At the r2SCAN meta-GGA level, KTlSe3 (Cmc2_1, No. 36) shows a mass that the first step gives off as Se of 16.4 %.